First-principles data

Task: estimate the r2SCAN meta-GGA result for an excess Y atom in non-crystalline Ta$_{39}$Al$_{14}$N$_{47}$ (relaxed from the largest voids, mean over sites) (remark: a learned potential made the glass).
Answer: atoms-in-molecules (AIM) charge on Y in its relaxed site 1.85 e, Bader volume of Y at rest 13.3 Å3, magnetic moment of Y at rest 0 Bohr magnetons and minimum interatomic distance to Y at its resting site 2.31 Å

Q: What does r2SCAN meta-GGA give for one argon atom introduced into the amorphous Ti$_{35}$Al$_{15}$N$_{50}$ structure (in one cell, at the highest saddle of the easiest endless path, with nearby atoms Ti 2.41, Ti 2.49, Ti 2.60, N 2.64, N 2.66, Ti 2.66, N 2.72, N 2.76, Ti 2.84 Å away) (remark: a learned potential made the glass)?
A: The AIM charge of Ar is -0.22 e, the partial atomic volume Ω_Ar (rough estimate) is 15.9 Å3, the ΔM on Ar incorporation is -0.71 Bohr magnetons and the maximum host-atom displacement (N atom) is 1.93 Å.

Q: What does r2SCAN+rVV10 give for the etch step F2(g) → F (on a further Ge) + F (on its neighbour Ge and a further Ge), with the surface's Ge-Ge parted (the first reaction of F2 near the Si-Ge back bond of (*Ge)2SiF2; once the site has reacted with 1 F2) on Si$_{0.5}$Ge$_{0.5}$(100)-(2×1) with its dimer atoms each bearing one F (near the site: one Ge atom starts bonded to Si at 2.37, Ge at 2.43, Ge at 2.44, Ge at 2.44 Å, 1.22 nm² cell) (remark: this method missed its lab check on barriers; another bond may react more easily; one random arrangement of the alloy)?
A: The ΔE‡ relative to the adsorbed state is 0.05 eV, the transition-state energy relative to the separated reactants is -0.19 eV, the E$_a$,rev is 4.49 eV and the overall energy barrier (largest energy rise from any state to any later state) is 0.05 eV.

Task: estimate the DFT-LDA result for an SnS-type monolayer of PbGeSe2 (Ge and Se above, Pb and Se below) (in a form with the polar displacement turned along the zigzag axis, on the polar form's lattice) (remark: not checked against measurements).
Answer: total-energy difference E − E(polar) 46.89 meV per 4-atom cell

Task: estimate the r2SCAN meta-GGA result for a single additional Nb atom in MoN in No. 62 (having taken the site of one Mo, which it pushed off).
Answer: partial charge on niobium from Bader analysis 1.80 e, atomic magnetic moment of niobium 0 Bohr magnetons, trace of the relaxation volume tensor 24.9 Å3, closest Nb-N contact 2.15 Å and closest Nb-Mo contact 2.68 Å

Q: What does HSE06 (partly with r2SCAN force constants) + T-matrix and Boltzmann transport give for Bi on Ga's site in wurtzite GaN in P63mc (charge +2, no free-carrier scattering, 1e20 defects/cm³, averaged over directions) (remark: the same calculation in r2SCAN missed its lab check on dopants that give free carriers; the defect's scattering is probably a little low; from a small supercell, whose images affect the defect strongly)?
A: The lattice thermal conductivity at 300 K with defect scattering from force-constant changes only is 170 W/(m·K).

Q: What does r2SCAN meta-GGA give for H_i near the a-ZrO$_2$/a-Al$_2$O$_3$ interface (4.7 Å into the amorphous Al2O3 from interface 2, bonded to 1 O at charge +1, bonded to 2 Al at charge -1) (remark: one site in one model; one charge is only metastable; its depth differs with its charge; the same calculation in HSE06 missed its lab check)?
A: The Fermi level above the amorphous ZrO$_2$ VBM at which charge states +1 and 0 have equal formation energy is 4.54 eV.

Task: estimate the PBEsol ΔSCF on r2SCAN geometries result for $\mathrm{Si_{Hf}}$–$\mathrm{Lu_{Hf}}$ in monoclinic HfO$_2$ (charge -1, atom: Si with 4 O at 1.63 to 1.71 Å, part of the defect) (remark: such values missed their lab check; the frozen core may make Si's shifts 10 to 20% too large).
Answer: Si 2p binding energy minus that of silicon substituting for hafnium in charge state 0 -0.32 eV

Q: What does LAK with a full core hole on r2SCAN geometries give for an O atom (of a hydroxyl; neighbours Zn at 2.03 Å (which has 4 O), Zn at 2.12 Å (4 O), Zn at 2.13 Å (4 O); H at 0.972 Å; 0.97 Å from the defect) at interstitial H (charge +1; as a hydroxyl; nearest metals Zn at 2.5 Å, Zn at 2.5 Å, Zn at 2.5 Å, Zn at 2.9 Å and Ga at 2.9 Å) in amorphous Ga-Zn oxide (Ga:Zn = 1:2) (1 eV broadening, energy scale calibrated to ZnO's measured peak) (remark: not checked against measurements; a learned potential made the glass)?
A: The peak absorption cross section at the oxygen K edge (1st peak out of 3) is 1.35 Mb, the oxygen K-edge photoabsorption cross section at peak 2 of 3 is 1.11 Mb and the maximum cross-section of the 3rd of 3 peaks in the O K-edge absorption spectrum is 0.44 Mb.

Q: What does r2SCAN meta-GGA give for a Zn atom (neighbours O at 1.84, 1.85 and 1.98 Å; nearest metal In at 3.07 Å; 3.83 Å from the defect) at an O vacancy (charge +2; the missing O was bonded to 1 In and 2 Ga; nearest metals Ga at 2.1 Å, In at 2.1 Å, Ga at 2.6 Å, Ga at 3.0 Å and In at 3.5 Å) in non-crystalline In–Ga–Zn oxide with [In]:[Ga]:[Zn] = 1:4:1 (remark: not checked against measurements; a learned potential made the glass; without the cell's charged background, about 0.2 eV higher per unit of positive charge; with the core hole its sign may differ)?
A: The initial-state Zn 1s core-level binding energy shift relative to the Zn average in the defect-free film is 0.78 eV and the Zn 1s binding energy shift without final-state effects, relative to the same atom in the absence of the defect is 0.69 eV.

Task: estimate the HSE06 on r2SCAN geometries result for a Zn atom (with a share of the trapped electrons; neighbours O at 1.94, 1.99 and 2.09 Å; nearest metal Ga at 2.45 Å; 1.84 Å from the defect) at an O vacancy (charge 0; the missing O was bonded to 1 In, 1 Ga and 1 Zn; nearest metals Ga at 1.7 Å, Zn at 1.8 Å, Zn at 2.6 Å, In at 2.9 Å and Ga at 3.7 Å) in non-crystalline In–Ga–Zn oxide with [In]:[Ga]:[Zn] = 2:1:2 (remark: such values missed their lab check; a learned potential made the glass; the sign means little, as η is near 1).
Answer: ⁶⁷Zn quadrupolar coupling constant C_Q 17.2 MHz and electric field gradient asymmetry parameter 0.94

Q: What does r2SCAN on HSE06 geometries give for $\mathrm{Te_{Si}}$–$\mathrm{B_{Si}}$ in Si-I (charge 0, spin 1/2, about Cs symmetry, nucleus: Si with 3 Si at 2.33 to 2.34 Å and 1 Te at 2.66 Å, with the most spin, mean of 2 alike) (remark: the cell is far too small for this state; sensitive to the k-mesh; the isotropic part lacks core polarization)?
A: The ²⁹Si isotropic hyperfine coupling constant is -15.7 MHz and the anisotropic ²⁹Si hyperfine constant b (A∥ = a + 2b) is -9.16 MHz.

Task: estimate the r2SCAN+rVV10 result for S diffusion in Cu (bulk) (remark: the same calculation in r2SCAN missed its lab check).
Answer: relative energy of substitutional S, referenced to the most stable S state there 0.00 eV and energy of the S–vacancy pair on the Cu lattice sites above the S ground-state configuration there 0.83 eV

Q: What does PBEsol on r2SCAN geometries give for an extra iridium atom in compacted amorphous SiO$_2$ (charge 0, mean over cells' lowest sites) (remark: not checked against measurements; the glass is a bond-switching model)?
A: The incorporation energy with respect to bulk Ir is 5.24 eV and the solution energy relative to a free Ir atom is -3.13 eV.

Task: estimate the LAK on r2SCAN geometries result for an O atom (bonded to 2 In and 1 Zn at 1.98 to 2.16 Å) in amorphous indium zinc oxide with an atomic In:Zn ratio of 2:1 (defect-free, quenched sample 4) (remark: such values missed their lab check; a learned potential made the glass).
Answer: ¹⁷O QCC (C_Q) 5.00 MHz

Task: estimate the r2SCAN meta-GGA result for interstitial H in the HfSiO$_4$/Si(001) interface region (0.1 Å into the amorphous HfSiO4 from interface 2, the lower (001) face of Si against HfSiO4, bonded to 2 Si at charge +1, bonded to 1 Si at charge -1) (remark: one site in one model; the same calculation in HSE06 missed its lab check).
Answer: +1/-1 CTL with respect to the VBM of Si 0.47 eV